D022 vanadium trialuminide, +2% biaxial strain in the (110) plane, other dimensions held by r2SCAN meta-GGA => ⟨dNN⟩ 2.646 Å, shortest center-to-vertex distance in the Al coordination polyhedron 2.646 Å, longest Al–neighbour distance in the first coordination sphere 2.825 Å
RhCo3Ag3Au [P-4m2], on the lattice of RhCo3Ag3Cu by DFT (PBEsol) => ⟨dNN⟩ 2.627 Å, mean distance between the gold site and the 12 closest atoms 2.648 Å
BaB2F8 [P-3m1], on the lattice of SrB2F8 by r²SCAN+rVV10 => ⟨dNN⟩ 1.501 Å, mean distance between the barium site and the 6 closest atoms 2.539 Å
4H-silicon carbide, +2.4% shear strain between [1-100] and [0001] by HSE06 hybrid DFT => ⟨dNN⟩ 1.874 Å, shortest center-to-vertex distance in the C coordination polyhedron 1.872 Å, longest C–neighbour distance in the first coordination sphere 1.891 Å
ScWCo [Imma] by DFT (PBEsol) (remark: doubtful) => ⟨dNN⟩ 2.658 Å, lattice parameter c 7.030 Å
La4Zn2Mg [R-3m], on the lattice of La4Zn2Al by r2SCAN meta-GGA => ⟨dNN⟩ 3.140 Å, mean distance between the magnesium site and the 14 closest atoms 3.443 Å
CAsF5N2OSe2 [P21/c], on the lattice of CAsF5N2OS2 by HSE06+D3 => ⟨dNN⟩ 1.623 Å, mean distance between the selenium site and the 2 closest atoms 1.783 Å
Ni2In [C2/m], on the lattice of Cu2In by DFT (PBEsol) => ⟨dNN⟩ 2.525 Å, mean distance between the nickel site and the 12 closest atoms 2.718 Å
ZrS (zirconium monosulfide) [P4/nmm], +2% uniaxial strain along [100], other dimensions held by r2SCAN meta-GGA => ⟨dNN⟩ 2.643 Å, shortest center-to-vertex distance in the Zr coordination polyhedron 2.643 Å, longest Zr–neighbour distance in the first coordination sphere 2.878 Å
LaAu7O12 [Im-3], on the lattice of LaCu7O12 by r2SCAN meta-GGA => ⟨dNN⟩ 1.950 Å, average distance from the Au site to its first coordination shell 1.939 Å
ScNiGa [P-62m], +3% uniaxial strain along [1-100], other dimensions held by r2SCAN meta-GGA => ⟨dNN⟩ 2.574 Å, shortest center-to-vertex distance in the Ga coordination polyhedron 2.465 Å, longest Ga–neighbour distance in the first coordination sphere 3.133 Å
Mg3Al2SiO8 [Cm], +1% biaxial strain in the (010) plane, other dimensions held by r2SCAN meta-GGA => ⟨dNN⟩ 1.849 Å, shortest center-to-vertex distance in the Mg coordination polyhedron 1.892 Å, longest Mg–neighbour distance in the first coordination sphere 2.057 Å